DFT results

* RuO$_4$* → RuO$_3$* + O* on Ru(0001) already carrying 11.8 × 10¹⁴ H adatoms/cm², 1.02 nm² cell: r2SCAN+rVV10//rev-vdW-DF2 (remark: the same calculation in rev-vdW-DF2 missed its lab check on clean surfaces' barriers) E$_{TS}$ relative to the gas-phase reactant -3.84 eV
* MoOCl$_4$* → MoOCl$_3$* + Cl* on Mo(321) already carrying 10.8 × 10¹⁴ H adatoms/cm², 1.11 nm² cell: r2SCAN+rVV10//rev-vdW-DF2 (remark: the same calculation in rev-vdW-DF2 missed its lab check on clean surfaces' barriers; the top lies below the separated reactants or products) E$_{TS}$ relative to the gas-phase reactant -5.82 eV, difference in gas-referenced transition-state energy between the covered and clean surfaces (covered − clean) 1.71 eV
* RhH(CO)$_4$(ads) → RhH(CO)$_3$(ads) + CO(ads) on Rh(111): RPBE//rev-vdW-DF2 (remark: the barrier may be far too high, as the path may not begin at the reactant's lowest pose; it probably has a faster way to split) E$_{TS}$ relative to the gas-phase reactant -1.79 eV
* SiF$_3$N(CH$_3$)$_2$(ads) → N(CH$_3$)$_2$(ads) + SiF$_3$(ads) on mixed-terminated (Co/Si) CoSi(100): RPBE//rev-vdW-DF2 (remark: the saddle is mainly another motion than the bond's breaking) E$_{TS}$ relative to the gas-phase reactant 0.91 eV
* the reaction Zn(C2H5)(dmap)* → Zn(C2H5)* + dmap* on Cu(111), dmap: 1-dimethylamino-2-propoxide: RPBE//rev-vdW-DF2 (remark: DFT didn't follow the whole path) E$_{TS}$ relative to the gas-phase reactant 0.46 eV
* the reaction Ir(EtCp)(cod)* → Ir(cyclo[CCH2CH2CHCHCH2CH2CH])(EtCp)* + H* on Si-terminated IrSi(011) (axes b < a < c), cod: 1,5-cyclooctadiene: RPBE//rev-vdW-DF2 (remark: the barrier may be too low, as DFT didn't follow the whole path; the barrier may be far too high, as the path may not begin at the reactant's lowest pose) E$_{TS}$ relative to the gas-phase reactant 0.75 eV
* reaction Cu(hfac)(vtms)* → Cu(CF3C(O)CC(CF3)O)(vtms)* + H* on Al-terminated θ-CuAl2(001) precovered with 5.5 CH3 per nm², 1.83 nm² cell, hfac: hexafluoroacetylacetonate, vtms: vinyltrimethylsilane, SiC5H12: optB88-vdW//rev-vdW-DF2 (remark: the same calculation in rev-vdW-DF2 missed its lab check on clean surfaces' barriers; the surface itself rearranges; the layer rearranges into a higher form than its reference, and a lower one may exist) E$_{TS}$ relative to the gas-phase reactant -0.37 eV, difference in gas-referenced transition-state energy between the covered and clean surfaces (covered − clean) 1.62 eV
* decomposition of adsorbed SiCl$_3$N(C(CH$_3$)(NCH$_3$))(CH$_3$) to adsorbed Me-amd and SiCl$_3$ on Si-terminated MnP-type RhSi(011) (lattice parameters b < a < c), Me-amd: N,N'-dimethylacetamidinate: rev-vdW-DF2 (remark: this method missed its lab check; a lower path, on which other bonds change too, may exist; only an estimate, as no saddle converged) E$_{TS}$ relative to the gas-phase reactant 0.17 eV
* the reaction SiBrI3* → SiBrI2* + I* on Si-terminated TiSi(210) (axes b < c < a): rev-vdW-DF2 (remark: this method missed its lab check; it probably has a faster way to split; further bonds break past the saddle) E$_{TS}$ relative to the gas-phase reactant -2.25 eV
* the reaction SiH2Br2* → SiH2Br* + Br* on Si-terminated hexagonal MoSi2(10-11): RPBE//rev-vdW-DF2 (remark: the saddle is mainly another motion than the bond's breaking; further bonds break past the saddle) E$_{TS}$ relative to the gas-phase reactant 0.50 eV
* the reaction Si3H8* → SiH3SiH2SiH2* + H* on Si-terminated CoSi2(111): RPBE//rev-vdW-DF2 (remark: the saddle is mainly another motion than the bond's breaking) E$_{TS}$ relative to the gas-phase reactant 0.66 eV
* splitting of adsorbed SiCl$_3$N(C(CH$_3$)(NCH$_3$))(CH$_3$) into surface-bound SiCl$_3$ and N,N'-dimethylacetamidinate fragments on the NiSi$_2$(111) face terminated by silicon, Me-amd: N,N'-dimethylacetamidinate: rev-vdW-DF2 (remark: this method missed its lab check; only an estimate, as no saddle converged) E$_{TS}$ relative to the gas-phase reactant 0.41 eV
* cleavage of hydrogen from surface-bound CH$_3$CH$_2$CH$_3$, with CH$_3$CH$_2$CH$_2$ and H both staying adsorbed, on C54-TiSi$_2$(111) terminated by silicon: RPBE//rev-vdW-DF2 E$_{TS}$ relative to the gas-phase reactant 1.85 eV
* the reaction SiBr4* → SiBr3* + Br* on Si-terminated ZrSi2(021) (axes c < a < b): RPBE//rev-vdW-DF2 E$_{TS}$ relative to the gas-phase reactant 0.65 eV
* reaction Ni(iPr-amd)2* → Ni(CH3CH(CH2)NC(CH3)NCH(CH3)CH3)(iPr-amd)* + H* on Al/Ni-terminated NiAl(110) precovered with 12.2 Al per nm², 1.64 nm² cell, iPr-amd: N,N'-diisopropylacetamidinate: r2SCAN+rVV10//rev-vdW-DF2 (remark: the same calculation in rev-vdW-DF2 missed its lab check on clean surfaces' barriers; the surface itself rearranges) E$_{TS}$ relative to the gas-phase reactant -2.16 eV
* surface reaction SiH$_2$Cl$_2$* → SiHCl$_2$* + H* on the Si-terminated PtSi(011) surface (axes b < a < c): RPBE//rev-vdW-DF2 E$_{TS}$ relative to the gas-phase reactant 0.56 eV